First-principles data

| Crystal | Symmetry | System | Theory | Remark | Result |
|---|---|---|---|---|---|
| Lu2NiSn6 | Cmmm | r2SCAN cell and atomic positions, with b > c > a | DFT-PBEsol | - | (ρ₀λ)_a, constant mean free path 12.6 ×10⁻¹⁶ Ω m²; resistivity–mean free path product for transport along b, constant-λ approximation 38.5 ×10⁻¹⁶ Ω m²; (ρ₀λ)_c, constant mean free path 16.3 ×10⁻¹⁶ Ω m²; resistivity scaling figure of merit ρλ (constant-λ approximation, from orientation-averaged σ) 18.0 ×10⁻¹⁶ Ω m² |
| m-zirconium dioxide | - | complex of an interstitial fluorine atom and fluorine on the oxygen site, lowest formation energy configuration for each q | DFT-HSE06 | the supercell may bias an open shell's anisotropy; not checked against measurements | E_f(strained) − E_f(unstrained) for q = +1 at EF = E_VBM, hydrostatic ΔV/V0 = -1.5% 66 meV; E_f(strained) − E_f(unstrained) for q = +1 at EF = E_VBM, hydrostatic ΔV/V0 = +1.5% -69 meV; change in defect formation energy at -2% biaxial strain in the (001) plane for charge state +1, with the Fermi level at the VBM -85 meV; change in defect formation energy at +2% biaxial strain in the (001) plane for charge state +1, with the Fermi level at the VBM 39 meV; change in defect formation energy at -1% strain under uniaxial stress along [100], charge state +1, Fermi level at the VBM -25 meV; change in defect formation energy at +1% strain under uniaxial stress along [100], charge state +1, Fermi level at the VBM 23 meV |
| amorphous SiO2 with 4.1 OH per nm² | - | reaction O-H* + Ru(EtCp)2 → O-Ru(EtCp)* + EtCpH (Ru(EtCp)2 = bis(ethylcyclopentadienyl)ruthenium) at a full inhibitor layer of hexamethyldisilazane (bound by SiMe3(NHSiMe3) + H* → SiC3H9* + SiC3H11N; 2.8 per nm²), less one molecule per cell,, 1.45 nm² cell, gas at 10 Pa | transition-state theory on ωB97M-V//r2SCAN+rVV10 | not checked against measurements; one patch of a glass that a learned potential made; the slab has a lower form; with estimated vibrations | log10 of the net rate per site in s⁻¹ at 150 °C, for this reaction in the absence of competing ones -25.0; log10 of the net rate per site in s⁻¹ at 250 °C, for this reaction in the absence of competing ones -20.9; log10 of the net rate per site in s⁻¹ at 350 °C, for this reaction in the absence of competing ones -18.0 |
| the gas-phase reaction B(tBu)3 → BH(tBu)2 + Me2C=CH2 | - | - | ωB97M-V//PBE0-D3(BJ) | not checked against measurements | enthalpy change of the reaction at 298 K 34.7 kJ mol⁻¹; Gibbs free energy of reaction at 298 K and 1 bar -28 kJ mol⁻¹; Gibbs free energy of reaction at 500 K and 1 bar -71 kJ mol⁻¹; Gibbs free energy of reaction at 700 K and 1 bar -113 kJ mol⁻¹ |
| fragmentation of adsorbed SiH2I2 into adsorbed SiH2I and one iodine adatom on the Si-terminated (112) face of tetragonal MoSi2 with silicon predeposited at an areal density of 16.9 atoms/nm² | - | surface cell area 1.24 nm² | rev-vdW-DF2 | this method missed its lab check on clean surfaces' barriers; the surface itself rearranges; the layer rearranges into a lower form than its reference; the layer has a lower arrangement that the search missed; counts from the reactant's rearranged layer | forward barrier Ea,fwd, referenced to the adsorbed reactant 0.19 eV; reverse activation energy relative to the separately adsorbed products 1.63 eV |
| amorphous oxide with a metal composition of In:Ga:Zn = 2:3:1 | - | Ga atom (bonded to 4 O; to 5 O without the defect; 1.99 Å from the defect) at an O vacancy (charge 0; the missing O was bonded to 1 In and 3 Ga; nearest metals In at 1.8 Å, Ga at 2.0 Å, Ga at 2.3 Å, Ga at 2.3 Å and Zn at 3.5 Å) | DFT-r2SCAN | such values missed their lab check; a learned potential made the glass | ⁷¹Ga quadrupolar coupling constant C_Q -25.8 MHz; asymmetry parameter of the nuclear quadrupole interaction 0.31 |
| 4H-silicon carbide | - | silver on the silicon site, lowest formation energy configuration for each q | DFT-HSE06 | the spin is unsure; not checked against measurements | lowest eigenvalue of the elastic dipole tensor in charge state -1, with the Fermi level at the VBM (positive for lattice expansion) 8.9 eV; median eigenvalue of Pij for q = -1 and EF = Ev (positive = lattice expansion) 8.9 eV; P_max(q = -1, EF = E_VBM), largest eigenvalue of the elastic dipole tensor (positive = expansion) 22.0 eV |
| SiN(CH3)2* -> N(CH3)2* + Si* on δ-Ni2Si(100) with Ni termination, in the b < a < c setting | - | - | harmonic transition-state theory on RPBE//rev-vdW-DF2 | - | log10 of the forward rate constant in s⁻¹ at 200 °C -0.1; log10 of the forward rate constant in s⁻¹ at 300 °C 2.0; log10 of the forward rate constant in s⁻¹ at 400 °C 3.6 |